Simulation summary

Q: What does rev-vdW-DF2 give for Ga in place of one Mo atom 2.4 Å below the Si-terminated Mo3Si(110) surface (remark: this method missed its lab check on pure metals)?
A: The Ga-on-Mo defect formation energy E_f (chemical potentials: gas-phase GaH3 − 3/2 H2 for Ga, elemental solid for Mo) is -0.12 eV and the segregation energy relative to the equivalent site 4.1 Å below the surface (negative if this site is favored) is -0.12 eV.

Task: estimate the scalar-relativistic ωB97M-V result for an isolated neutral Xe–Pb atom pair (lowest electronic state found, relative to the separate atoms) (remark: not checked against measurements; lacks spin-orbit coupling, which matters here).
Answer: pair potential V(r) at r = 1.2 Å 170.5 eV, pair potential V(r) at r = 1.3 Å 115.9 eV, pair potential V(r) at r = 1.4 Å 80.19 eV, pair potential V(r) at r = 1.5 Å 56.23 eV, pair potential V(r) at r = 1.6 Å 39.77 eV and pair potential V(r) at r = 1.8 Å 20.13 eV

Task: estimate the HSE06//r2SCAN+rVV10 result for hydroxylated rutile SnO2(110), with 4.7 terminal OH and 4.7 bridging OH per nm², after replacing 4.7 OH per nm² by F (1.29 nm² cell) (remark: sensitive to the slab's thickness).
Answer: valence band maximum of the slab's upper half relative to vacuum -9.72 eV and conduction band edge of the slab's upper half on the absolute (vacuum) scale -6.18 eV

Q: What does r2SCAN + transition-state theory with a kT/h prefactor give for a-HfO2/a-In3GaZn2O8 interface with a nearby oxygen vacancy (1.4 Å into the amorphous HfO2 from interface 2, total charge +2, reaction: H in the O vacancy + H on a nearby anion → the vacancy + H2) (remark: one path at one site in one model; the H2 is bound to the site; an end point may not be fully relaxed; may include a change elsewhere in the stack; the path dips below its start; not checked against measurements)?
A: The log10(k_f/s⁻¹) with zero-point energy correction at 125 °C is -1.6 and the log10(k_f/s⁻¹) with zero-point energy correction at 400 °C is 4.5.

Q: What does ωB97M(2)//PBE0-D3(BJ) give for the gas-phase reaction [Ti(OMe)4]2 → 2 Ti(OMe)4 (remark: not checked against measurements)?
A: The enthalpy of dissociation at 298 K is 115.2 kJ/mol.

Q: What does CCSD(T) with measured sublimation enthalpies and rev-vdW-DF2's formation energy of the solid give for the reaction Pt(PF3)4(g) + SiH3CH3(g) → PtSi(s) + 4 PF3(g) + H2(g) + CH4(g)?
A: The enthalpy of reaction at 298 K is -0.09 eV.

Task: estimate the r2SCAN+rVV10 result for the tetragonal (P42/nmc) phase of HfO2 doped with Lu on 18.8% of cation sites, with 4.69% of the O sites vacant for charge compensation (stress-free, one quasi-random Hf26Lu6O61 cell) (remark: this method missed its lab check; the polar phase is strongly distorted; a more distorted form of the stress-free polar phase is lower; the tetragonal cell is distorted, and is tetragonal only on average; nearer to cubic than to tetragonal).
Answer: energy difference from the polar Pca2_1 phase, E − E(Pca2_1) -36.4 meV per formula unit

Task: estimate the DFT (PBEsol) result for interstitial B at the coincidence interface of Al-terminated θ-CuAl2(001) with O-terminated α-quartz SiO2(0001) (one solute atom per 1.08 nm², matched at 3:5 surface cells, rotated by 15°, SiO2 strained by 3.5% and -0.4%) (remark: the same calculation in r2SCAN missed its lab check; an idealized interface, with no sites tried inside the SiO2; the partner has distorted; the conductor would break within itself first; the fracture surfaces are metastable; the bare oxygen-rich face may have a lower form).
Answer: change in Griffith work of interfacial separation per solute atom (Rice-Wang, negative if embrittling), solute on the CuAl2 fracture surface 0.62 eV

Task: estimate the r2SCAN on r2SCAN+rVV10 geometries result for a surface Ru atom (bonded to 6 Al and 4 Ru, and to Zr of the adsorbate; 0.2 Å below the adsorbate-free surface's top heavy atom) beside intact adsorbed ZrCl4 on bare RuAl (110) substrate (coverage 1.00 per nm²).
Answer: ground-state QTAIM charge of Ru -2.06 e and Q_Bader of Ru (final state, incl. core-hole charge) -1.97 e

Q: What does RPBE give for Sb substituting for Si at the Σ3 (112)[1-10] symmetric tilt boundary in fluorite CoSi2 (one solute atom per 1.04 nm²) (remark: not checked against measurements; the fracture surfaces are metastable)?
A: The ΔW_sep per solute atom (Rice-Wang), solute at the most stable site of either fracture surface, negative for embrittlement is -1.71 eV.

Task: estimate the transition-state theory on HSE06-D3(BJ)//r2SCAN+rVV10 result for the reaction [C2H5O]* + Hf(NMe2)4 → NMe2* + [C2H5O]Hf(NMe2)3 (Hf(NMe2)4 = tetrakis(dimethylamido)hafnium) at a full inhibitor layer of ethanol (bound by EtOH + OH* → C2H5O* + H2O; 5.4 per nm²) on amorphous Al2O3 with 7.2 OH per nm² (1.11 nm² cell, gas at 10 Pa) (remark: not checked against measurements; from a constrained structure, not a true saddle; one patch of a glass that a learned potential made; the products lie above the transition state; the slab has a lower form; with estimated vibrations).
Answer: Arrhenius parameter E_a for the rate constant from the adsorbed state at 250 °C 1.21 eV, log k (base 10, k in s⁻¹) for the surface reaction from the adsorbed state at 250 °C -1.8 and log10 of the probability of reaction per gas-surface collision at 250 °C -14.3

Q: What does r2SCAN+rVV10+SOC give for 2H-MoS2 (monolayer, free-standing), defect: V_Mo (remark: such values missed their lab check)?
A: The (-/2-) thermodynamic transition level above the valence band edge is 1.90 eV, the (-/2-) thermodynamic transition level below the conduction band edge is -0.17 eV and the vacuum-referenced (-1/-2) charge transition level is -4.22 eV.